Lu5Ir3 intermetallic (P63/mcm, hexagonal) (geometry optimized at the r²SCAN level) was studied in r²SCAN + Boltzmann transport with a constant mean free path (remark: not checked against measurements), where its transverse orbital magnetoresistance Δρ/ρ (averaged over three axes, with field times mean free path at 100 T nm) equals 3.2 %, its transverse orbital magnetoresistance Δρ/ρ (averaged over three axes, with field times mean free path at 1000 T nm) equals 73 %, its longitudinal orbital magnetoresistance Δρ/ρ (averaged over three axes, with field times mean free path at 100 T nm) equals 1.7 % and its longitudinal orbital magnetoresistance Δρ/ρ (averaged over three axes, with field times mean free path at 1000 T nm) equals 24 %.

Within PBEsol, Gd-doped monoclinic ZrO2 (P21/c) with Gd on 6.25% of cation sites and charge-compensating vacancies on 1.56% of O sites (zero pressure, one Zr30Gd2O63 SQS) (remark: not checked against measurements) is found to have an energy relative to the polar Pca21 phase of -40.8 meV per formula unit.

Within HSE06 on r²SCAN geometries, an In atom (bonded to 6 O; 3.81 Å from the defect) at an O vacancy holding two H (charge +2; as one H on metal and a hydroxyl; the missing O was bonded to 2 Ga and 1 Zn; nearest metals Ga at 1.8 Å, Zn at 1.9 Å, Ga at 2.4 Å, In at 2.8 Å and Zn at 3.6 Å) in a-InGaZnO4 (cooling rate 270 K/ps) (remark: such values missed their lab check, which had only other elements; a learned potential made the glass; includes a lasting rearrangement of the glass) is found to have a quadrupole coupling C_Q of ¹¹⁵In of -136 MHz.

an isolated Cl⁰–La⁰ atom pair (for the lowest-energy unrestricted determinant found) was studied in scalar-relativistic ωB97M-V (remark: unlike r2SCAN's), where its net number of unpaired spins (1 Å apart) equals 0.00, its net number of unpaired spins (1.3 Å apart) equals 2, its net number of unpaired spins (1.5 Å apart) equals 0.00, its net number of unpaired spins (1.6 Å apart) equals 0.00, its net number of unpaired spins (2 Å apart) equals 0.00 and its net number of unpaired spins (2.2 Å apart) equals 0.00.